DFT results

Compound, Space group, Functional, Bulk modulus [GPa]
Al₂Ga₂GeO₈, No. 12, SevenNet-l3i5 (machine-learned potential), 158
MoWTaSi₆, No. 42, PET-MAD-S 1.6 (machine-learned potential), 179
Ge₂SiC₃, No. 8, PBE, 172
GaZnHf, No. 189, PET-OMat-S (machine-learned potential), 106